First-principles data

formula	symmetry	case	theory	remark	result
C	Fd-3m, no. 227	Sn_C-Al_C associate, in its lowest form at each charge	HSE06	-	change in formation energy at a hydrostatic volume change of -1.5% (charge 0) 1055 meV; change in formation energy at a hydrostatic volume change of +1.5% (charge 0) -1032 meV; change in formation energy at -2% biaxial strain in the (001) plane in the most favourable orientation (charge 0) 2268 meV; change in formation energy at +2% biaxial strain in the (001) plane in the most favourable orientation (charge 0) -2536 meV; change in formation energy at -1% strain under uniaxial stress along [110] in the most favourable orientation (charge 0) 442 meV; change in formation energy at +1% strain under uniaxial stress along [110] in the most favourable orientation (charge 0) -661 meV
tetragonal GeO2	-	N_O-N_O associate, in its lowest form at each charge	HSE06	the supercell may bias an open shell's anisotropy; not checked against measurements	change in formation energy at a hydrostatic volume change of -1.5% (charge -1, Fermi level at the valence band top) 116 meV; change in formation energy at a hydrostatic volume change of +1.5% (charge -1, Fermi level at the valence band top) -113 meV; change in formation energy at -2% biaxial strain in the (001) plane (charge -1, Fermi level at the valence band top) 212 meV; change in formation energy at +2% biaxial strain in the (001) plane (charge -1, Fermi level at the valence band top) -170 meV; change in formation energy at -1% strain under uniaxial stress along [100] in the most favourable orientation (charge -1, Fermi level at the valence band top) 28 meV; change in formation energy at +1% strain under uniaxial stress along [100] in the most favourable orientation (charge -1, Fermi level at the valence band top) -24 meV
alpha-Al2O3	-	Hf_Al-Cl_O associate, in its lowest form at each charge	HSE06	the supercell may bias an open shell's anisotropy; not checked against measurements	change in formation energy at a hydrostatic volume change of -1.5% (charge +1, Fermi level at the valence band top) 537 meV; change in formation energy at a hydrostatic volume change of +1.5% (charge +1, Fermi level at the valence band top) -523 meV; change in formation energy at -2% biaxial strain in the (001) plane (charge +1, Fermi level at the valence band top) 1284 meV; change in formation energy at +2% biaxial strain in the (001) plane (charge +1, Fermi level at the valence band top) -1032 meV; change in formation energy at -1% strain under uniaxial stress along [100] in the most favourable orientation (charge +1, Fermi level at the valence band top) 201 meV; change in formation energy at +1% strain under uniaxial stress along [100] in the most favourable orientation (charge +1, Fermi level at the valence band top) -210 meV
monoclinic HfO2	P2_1/c, no. 14	In_Hf-F_O associate, in its lowest form at each charge	HSE06	not checked against measurements	change in formation energy at a hydrostatic volume change of -1.5% (charge 0) 57 meV; change in formation energy at a hydrostatic volume change of +1.5% (charge 0) -60 meV; change in formation energy at -2% biaxial strain in the (001) plane (charge 0) 79 meV; change in formation energy at +2% biaxial strain in the (001) plane (charge 0) -107 meV; change in formation energy at -1% strain under uniaxial stress along [100] (charge 0) 21 meV; change in formation energy at +1% strain under uniaxial stress along [100] (charge 0) -24 meV
diamond-cubic Ge	Fd-3m	N on Ge's site next to Sn on Ge's site, in its lowest form at each charge	HSE06	-	change in formation energy at a hydrostatic volume change of -1.5% (charge -1, Fermi level at the valence band top) -73 meV; change in formation energy at a hydrostatic volume change of +1.5% (charge -1, Fermi level at the valence band top) 63 meV; change in formation energy at +2% biaxial strain in the (001) plane in the most favourable orientation (charge -1, Fermi level at the valence band top) -153 meV; change in formation energy at -1% strain under uniaxial stress along [110] in the most favourable orientation (charge -1, Fermi level at the valence band top) -170 meV; change in formation energy at +1% strain under uniaxial stress along [110] in the most favourable orientation (charge -1, Fermi level at the valence band top) -101 meV
zinc-blende GaAs	-	Si_As-Ga_As associate, in its lowest form at each charge	HSE06	-	change in formation energy at a hydrostatic volume change of -1.5% (charge -1, Fermi level at the valence band top) 45 meV; change in formation energy at a hydrostatic volume change of +1.5% (charge -1, Fermi level at the valence band top) -52 meV; change in formation energy at +2% biaxial strain in the (001) plane in the most favourable orientation (charge -1, Fermi level at the valence band top) -275 meV; change in formation energy at -1% strain under uniaxial stress along [110] in the most favourable orientation (charge -1, Fermi level at the valence band top) -123 meV; change in formation energy at +1% strain under uniaxial stress along [110] in the most favourable orientation (charge -1, Fermi level at the valence band top) -81 meV
zircon-type ZrSiO4	-	N_O-La_Zr associate, in its lowest form at each charge	HSE06	the pair may not be bound; the supercell may bias an open shell's anisotropy; not checked against measurements	change in formation energy at a hydrostatic volume change of -1.5% (charge -1, Fermi level at the valence band top) 422 meV; change in formation energy at a hydrostatic volume change of +1.5% (charge -1, Fermi level at the valence band top) -413 meV; change in formation energy at -2% biaxial strain in the (001) plane (charge -1, Fermi level at the valence band top) 777 meV; change in formation energy at +2% biaxial strain in the (001) plane (charge -1, Fermi level at the valence band top) -679 meV; change in formation energy at -1% strain under uniaxial stress along [100] in the most favourable orientation (charge -1, Fermi level at the valence band top) 163 meV; change in formation energy at +1% strain under uniaxial stress along [100] in the most favourable orientation (charge -1, Fermi level at the valence band top) -185 meV
Cu2O	Pn-3m	vacancy of O next to interstitial H, in its lowest form at each charge	HSE06	not checked against measurements	change in formation energy at a hydrostatic volume change of -1.5% (charge -1, Fermi level at the valence band top) -173 meV; change in formation energy at a hydrostatic volume change of +1.5% (charge -1, Fermi level at the valence band top) 155 meV; change in formation energy at -2% biaxial strain in the (001) plane in the most favourable orientation (charge -1, Fermi level at the valence band top) -164 meV; change in formation energy at +2% biaxial strain in the (001) plane in the most favourable orientation (charge -1, Fermi level at the valence band top) -65 meV; change in formation energy at -1% strain under uniaxial stress along [110] in the most favourable orientation (charge -1, Fermi level at the valence band top) -52 meV; change in formation energy at +1% strain under uniaxial stress along [110] in the most favourable orientation (charge -1, Fermi level at the valence band top) -12 meV
wurtzite GaN	-	P_N-Mn_Ga associate, in its lowest form at each charge	HSE06	not checked against measurements	change in formation energy at a hydrostatic volume change of -1.5% (charge +1, Fermi level at the valence band top) 237 meV; change in formation energy at a hydrostatic volume change of +1.5% (charge +1, Fermi level at the valence band top) -232 meV; change in formation energy at -2% biaxial strain in the (001) plane (charge +1, Fermi level at the valence band top) 681 meV; change in formation energy at +2% biaxial strain in the (001) plane (charge +1, Fermi level at the valence band top) -520 meV; change in formation energy at -1% strain under uniaxial stress along [100] in the most favourable orientation (charge +1, Fermi level at the valence band top) 111 meV; change in formation energy at +1% strain under uniaxial stress along [100] in the most favourable orientation (charge +1, Fermi level at the valence band top) -124 meV
diamond cubic Si	Fd-3m, no. 227	H_i-Au_Si associate, in its lowest form at each charge	HSE06	-	change in formation energy at a hydrostatic volume change of -1.5% (charge +1, Fermi level at the valence band top) 61 meV; change in formation energy at a hydrostatic volume change of +1.5% (charge +1, Fermi level at the valence band top) -62 meV; change in formation energy at -2% biaxial strain in the (001) plane in the most favourable orientation (charge +1, Fermi level at the valence band top) 10 meV; change in formation energy at +2% biaxial strain in the (001) plane in the most favourable orientation (charge +1, Fermi level at the valence band top) -202 meV; change in formation energy at -1% strain under uniaxial stress along [110] in the most favourable orientation (charge +1, Fermi level at the valence band top) 28 meV; change in formation energy at +1% strain under uniaxial stress along [110] in the most favourable orientation (charge +1, Fermi level at the valence band top) -84 meV
α-quartz SiO2	P3221	Mg on Si's site next to Mg on Si's site, in its lowest form at each charge	HSE06	the supercell may bias an open shell's anisotropy; depends on the cell's size; not checked against measurements	change in formation energy at a hydrostatic volume change of -1.5% (charge -1, Fermi level at the valence band top) 108 meV; change in formation energy at a hydrostatic volume change of +1.5% (charge -1, Fermi level at the valence band top) -112 meV; change in formation energy at +2% biaxial strain in the (001) plane (charge -1, Fermi level at the valence band top) -364 meV; change in formation energy at -1% strain under uniaxial stress along [100] in the most favourable orientation (charge -1, Fermi level at the valence band top) 67 meV; change in formation energy at +1% strain under uniaxial stress along [100] in the most favourable orientation (charge -1, Fermi level at the valence band top) -105 meV
HfZrO4	Pc	C on O's site next to C on O's site, an ordered alloy, in its lowest form at each charge	HSE06	not checked against measurements	change in formation energy at a hydrostatic volume change of -1.5% (charge -2, Fermi level at the valence band top) 145 meV; change in formation energy at a hydrostatic volume change of +1.5% (charge -2, Fermi level at the valence band top) -131 meV; change in formation energy at -2% biaxial strain in the (001) plane (charge -2, Fermi level at the valence band top) 22 meV; change in formation energy at +2% biaxial strain in the (001) plane (charge -2, Fermi level at the valence band top) -34 meV; change in formation energy at -1% strain under uniaxial stress along [100] (charge -2, Fermi level at the valence band top) 42 meV; change in formation energy at +1% strain under uniaxial stress along [100] (charge -2, Fermi level at the valence band top) -41 meV
monoclinic ZrO2	P21/c	Ca on Zr's site next to N on O's site, in its lowest form at each charge	HSE06	the supercell may bias an open shell's anisotropy; not checked against measurements	change in formation energy at a hydrostatic volume change of -1.5% (charge +1, Fermi level at the valence band top) 194 meV; change in formation energy at a hydrostatic volume change of +1.5% (charge +1, Fermi level at the valence band top) -194 meV; change in formation energy at -2% biaxial strain in the (001) plane (charge +1, Fermi level at the valence band top) 218 meV; change in formation energy at +2% biaxial strain in the (001) plane (charge +1, Fermi level at the valence band top) -354 meV; change in formation energy at -1% strain under uniaxial stress along [100] (charge +1, Fermi level at the valence band top) 72 meV; change in formation energy at +1% strain under uniaxial stress along [100] (charge +1, Fermi level at the valence band top) -74 meV
rhombohedral AlLaO3	R-3c, no. 167	v_La-N_O associate, in its lowest form at each charge	HSE06	rough, as the host's stress is far from linear; the supercell may bias an open shell's anisotropy; not checked against measurements	change in formation energy at a hydrostatic volume change of -1.5% (charge -3, Fermi level at the valence band top) 50 meV; change in formation energy at a hydrostatic volume change of +1.5% (charge -3, Fermi level at the valence band top) -55 meV; change in formation energy at +2% biaxial strain in the (001) plane (charge -3, Fermi level at the valence band top) -320 meV; change in formation energy at -1% strain under uniaxial stress along [100] in the most favourable orientation (charge -3, Fermi level at the valence band top) -236 meV; change in formation energy at +1% strain under uniaxial stress along [100] in the most favourable orientation (charge -3, Fermi level at the valence band top) -107 meV
zinc-blende InP	-	point defect Y_In, in its lowest form at each charge	HSE06	-	change in formation energy at a hydrostatic volume change of -1.5% (charge 0) 74 meV; change in formation energy at a hydrostatic volume change of +1.5% (charge 0) -71 meV; change in formation energy at -2% biaxial strain in the (001) plane (charge 0) 77 meV; change in formation energy at +2% biaxial strain in the (001) plane (charge 0) -101 meV; change in formation energy at -1% strain under uniaxial stress along [110] (charge 0) 20 meV; change in formation energy at +1% strain under uniaxial stress along [110] (charge 0) -24 meV
zinc-blende GaSb	-	v_Sb-v_Ga associate, in its lowest form at each charge	HSE06	not checked against measurements	change in formation energy at a hydrostatic volume change of -1.5% (charge -2, Fermi level at the valence band top) -197 meV; change in formation energy at a hydrostatic volume change of +1.5% (charge -2, Fermi level at the valence band top) 163 meV; change in formation energy at -2% biaxial strain in the (001) plane in the most favourable orientation (charge -2, Fermi level at the valence band top) -683 meV; change in formation energy at -1% strain under uniaxial stress along [110] in the most favourable orientation (charge -2, Fermi level at the valence band top) -293 meV; change in formation energy at +1% strain under uniaxial stress along [110] in the most favourable orientation (charge -2, Fermi level at the valence band top) -35 meV